Simulation summary

r2SCAN+SOC run on C15 ZrV2 in Fd-3m finished: density of states N(E) averaged over approximately E_F ± 0.2 eV = 2.035 states/eV per atom
MS2 run on γ-HMnO2 in P21/c, #14 finished: calculated lowest direct band-gap energy E_dir = 1.704 eV
optB88-vdW run on zinc tin antimonide in I-42d, #122 (remark: without LO-TO splitting) finished: maximum zone-center phonon frequency (no LO-TO splitting) = 191 cm^-1
DFT (PBEsol) run on ordered W0.5Mo0.5 in Cmmm, #65 finished: cell parameter a = 3.139 Å, unit-cell parameter b = 4.445 Å, c-axis lattice parameter = 4.447 Å, crystal density = 14.97 g cm⁻³, mean nearest-neighbor separation = 2.721 Å, shortest Mo nearest-neighbour distance = 2.721 Å
DFT (PBEsol) run on alpha-quartz silicon dioxide, +2.4% strain applied along the [0001] axis finished: cell parameter a = 4.955 Å, c-axis lattice parameter = 5.584 Å, crystal density = 2.521 g cm⁻³, mean nearest-neighbor separation = 1.621 Å, shortest Si nearest-neighbour distance = 1.621 Å, maximum first-shell bond length around silicon = 1.625 Å [expt.: unstrained SiO2 (quartz (low, below 573 C), P3121): a = 4.913, c = 5.404 Å; unstrained SiO2 (β-quartz (low-temperature form, trigonal), P3121): density = 2.65 g/cm³ (293 K)]
DFT (PBE) run on SnPbSTe in Pmmn, #59, -1.2% strain applied along the [001] axis (remark: without LO-TO splitting) finished: maximum zone-center phonon frequency (no LO-TO splitting) = 161 cm^-1
PBE+D3(BJ) run on SnSSe in P63mc, #186, biaxially strained by -1.5% in the (0001) plane finished: cell parameter a = 3.694 Å, c-axis lattice parameter = 12.05 Å, crystal density = 5.355 g cm⁻³, mean nearest-neighbor separation = 2.627 Å, shortest S nearest-neighbour distance = 2.599 Å, maximum first-shell bond length around sulfur = 2.599 Å
PBE+D3(BJ) run on Bi2Te2Se in R-3m, -1% biaxial strain in the (0001) plane finished: volume = 31.4 Å3/atom
DFT-LDA run on VHf2TiO8 in Pmmm, #47 finished: crystal density = 7.378 g cm⁻³, mean nearest-neighbor separation = 1.951 Å, cell parameter a = 3.060 Å, unit-cell parameter b = 6.528 Å, c-axis lattice parameter = 6.577 Å, mean bond length between the V site and its 6 nearest neighbours = 1.936 Å
DFT (PBEsol) run on TaC in P63mc finished: E_f = -0.05 eV atom⁻¹ [expt.: TaC (Fm-3m): formation enthalpy = -144.63 kJ/mol, or -0.74948 eV/atom (298 K)]
PBE0 run on V4CaCs2O12 in P4/mmm, #123 finished: calculated lowest direct band-gap energy E_dir = 4.732 eV
DFT-LDA run on ordered Si0.5Ge2.5P4 in Pm, #6 finished: E_f = 0.21 eV atom⁻¹
DFT (PBE) run on NbTi3C4 in R-3m, #166 finished: volume = 10.5 Å3/atom
r2SCAN meta-GGA run on CuAuTl2O2 in C2/m, #12 finished: S-wave velocity of the polycrystalline material = 0.754 km s⁻¹, θ_D from elastic constants = 90.72 K
DFT (PBEsol) run on AuLaO2 in R-3m, #166, at 10 GPa (remark: doubtful) finished: optical birefringence (extraordinary minus ordinary) = -0.095
DFT (PBEsol) run on Cu3AsSe4 in I-42m, +1.5% uniaxial strain along [001], other dimensions held finished: mean nearest-neighbor separation = 2.388 Å, shortest Se nearest-neighbour distance = 2.372 Å, maximum first-shell bond length around selenium = 2.484 Å
DFT (PBEsol) run on ordered Hf0.5Zr0.5MoO4 in C222, #21 finished: volume = 13.4 Å3/atom
MACE-MPA-0 (machine-learned potential) run on Co4MoTa in P-6m2, #187 (remark: without LO-TO splitting) finished: maximum zone-center phonon frequency (no LO-TO splitting) = 317 cm^-1
DFT (PBE) run on ordered Ga0.5Al0.5Sb in P3m1, #156 (remark: doubtful: the gap is so narrow that the bands may be inverted) finished: electron effective mass m* = 0.02 m_0
HSE06@PBE run on paraelectric antimony sulfide iodide, +2.4% strain applied along the [010] axis finished: calculated lowest direct band-gap energy E_dir = 2.420 eV [expt.: unstrained SbSI (paraelectric, Pnma): smallest direct gap = 1.88 eV (along c, 298 K, E parallel to c, absorption edge)]
DFT (PBE) run on Ga4TiLa in P6/mmm, #191 finished: calculated band gap E_g = 0.00 eV
SevenNet-0 (machine-learned potential) run on Pd2Co3 in I4/mmm (remark: without LO-TO splitting) finished: maximum zone-center phonon frequency (no LO-TO splitting) = 240 cm^-1
SevenNet-l3i5 (machine-learned potential) run on Sn2Si3Ge5 in I-4m2, -0.8% uniaxial strain along [110] finished: strain-induced change in total energy = 0.325 meV per atom, applied uniaxial stress (σ > 0 for tension) = -0.511 GPa
MACE-MPA-0 (machine-learned potential) run on AuLiSb in P4/nmm, #129 finished: minimum optical phonon frequency ω_min at the Γ point (imaginary modes negative) = -39.25 cm^-1